Simulation summary

[r²SCAN ΔSCF on r²SCAN+rVV10 geometries] a-Al2O3 functionalized with OH at 7.2 groups/nm², O atom (bonded to C and Ti; accepting an H bond from O; one of 3 alike) of intact adsorbed Ti(OMe)4, coverage 0.90 per nm² (remark: its lab check passed, but had no case like this; one small patch, and a learned potential made the glass; the surface is metastable, as it has a lower form): O 1s binding energy (referenced to the vacuum level of the adsorbate-free surface, calibrated to one measured line) = 537.10 eV, O 1s core-level shift with respect to the substrate line = 1.07 eV, O 1s XPS shift due to initial-state effects, measured from the substrate's own peak = 1.32 eV, relaxation contribution to the O 1s chemical shift with respect to the substrate peak = -0.25 eV
[transition-state theory on rev-vdW-DF2//r²SCAN+rVV10] TiN(111), with a full layer of O in the places of the next N, and H on one O in three, carrying the product of O-H* + MoO2Cl2 → O-MoO2Cl* + HCl, reaction MoO2Cl* + H2 → MoHO2* + HCl, 0.93 nm² cell, gas at 10 Pa (remark: not checked against measurements; a structure isn't fully relaxed; with estimated vibrations): log10(k_−1/s⁻¹) for the reverse step at 250 °C = 9.1, log10 of the reaction probability per surface collision at 250 °C = -18.2
[CCSD(T)//ωB97X-D3(BJ)] e + OsO2F2 → F + OsO2F+ + 2e (dissociative ionization, gas phase) (remark: not checked against measurements; some of this molecule's thresholds have a large triples correction): thermodynamic threshold energy at 0 K = 13.46 eV
[HSE06-D3(BJ)//r²SCAN+rVV10 with a ωB97M-V cluster correction] β-Si3N4(0001) slab with 6.0 NH2 and 6.0 NH surface sites per nm², reaction N-SiH2(NEt2)* + NH2 → N-SiH(NEt2)* + NH3 (hydrogen abstraction by a radical; following N-H* + SiH2(NEt2)2 → N-SiH2(NEt2)* + HNEt2; the grafted Si is bonded to one NH of the surface), 1.50 nm² cell (remark: not checked against measurements): ΔE_rxn (separated reactants → separated products) = -0.78 eV, net energy change for adsorption plus surface reaction, starting from separated reactants and excluding product desorption = -1.07 eV, volatile by-product desorption energy = 0.29 eV
[r²SCAN+rVV10] Si(100)-(2×1) slab fully F-capped at the dimers, one F per dimer atom, etch step F2(g) → F (on a further Si and a further Si) + F (on a further Si), with the surface's Si-Si parted (the first reaction of F2 near the Si-Si back bond of (*Si)SiF3; once the site has reacted with 2 F2; Ge in place of one of the site's Si neighbours), 1.18 nm² cell: zero-point energy correction to the pre-reaction adsorption energy = 0.02 eV
[PBEsol on r²SCAN+rVV10 geometries] Al in place of Hf paired with a vacancy of O at the 180° domain wall on (010) in polar orthorhombic (Pca21) HfO2, with the tetragonal pattern reversed and the polar layers in register, which is locally Pbca, charge +1, defect at (0, 0, 0) and (0.25, -0.25, -0.25) of the non-polar parent's cell, 3-fold O site, one defect per 53 Å² of wall, wall moving with oxygen crossing the cation plane (remark: not checked against measurements; a well on the path isn't counted; uncorrected for its images' field, which can attract the wall): E_a for domain-wall motion past the defect (overall, easy direction) = 0.988 eV, overall migration barrier of the domain wall past the defect in the harder direction = 1.691 eV
[LAK] MgPd5P (P4/mmm) (remark: not checked against measurements): specific Sharvin conductance, (001) plane = 0.454 ×10¹⁵ S/m², specific Sharvin conductance, (100) plane = 0.347 ×10¹⁵ S/m², specific Sharvin conductance, (110) plane = 0.371 ×10¹⁵ S/m², specific Sharvin conductance, (101) plane = 0.413 ×10¹⁵ S/m², specific Sharvin conductance, (111) plane = 0.410 ×10¹⁵ S/m², average Sharvin conductance per unit area over all plane orientations = 0.417 ×10¹⁵ S/m²
[PBEsol] B2 AlNi (Pm-3m), palladium atom occupying a nickel lattice site (Pd_Ni) (remark: not checked against measurements): formation energy relative to the unstrained crystal at -1.5% hydrostatic volume strain = 86 meV, formation energy relative to the unstrained crystal at +1.5% hydrostatic volume strain = -82 meV, formation energy shift under -2% in-plane biaxial strain on (001) = 83 meV, formation energy shift under +2% in-plane biaxial strain on (001) = -72 meV, formation energy relative to the unstrained crystal at -1% strain under [100] uniaxial stress = 12 meV, formation energy relative to the unstrained crystal at +1% strain under [100] uniaxial stress = -12 meV